DFT results

formula, space group, system, method, formation energy from the elements [eV per atom]
Zn2TeO5, C2/c, -, hybrid DFT (HSE06), -1.2
intermetallic Ti2Tc3, I4/mmm, -, DFT (r2SCAN), -0.5
cadmium rhodium oxide CdRh2O4, Fd-3m, -, DFT (r2SCAN), -1.1
silver cadmium gallium telluride AgCdGaTe3, Cc, -, DFT (r2SCAN), -0.4
calcium dysprosium tantalum oxide Ca2DyTaO6, P2_1/c, -, r2SCANh, -3.5
C15 HfW2, Fd-3m, -, r2SCAN+rVV10, -0.2
Hf4GeN3, P63/mmc, -, DFT (r2SCAN), -1.6
MnGa2, P4/mmm, -, DFT (r2SCAN), -0.2
ZrPd2, I4/mmm, -, r2SCAN+rVV10, -0.8
ScAs5O14, P2_1/c, spin-restricted, DFT (r2SCAN), -1.5
Y2SiSe, I41/amd, -, DFT (r2SCAN), -1.5
MgV2TeO7, P-1, -, DFT (r2SCAN), -2.3
calcium zinc telluride CaZn2Te3, Cc, -, r2SCAN+rVV10, -0.8
wurtzite-derived Zn2PN3, -, -, DFT (r2SCAN), -0.5
zinc indium sulfide Zn3In2S6, P3m1, -, r2SCAN+rVV10, -0.8
Ti3GeO8, Immm, -, hybrid DFT (HSE06), -2.8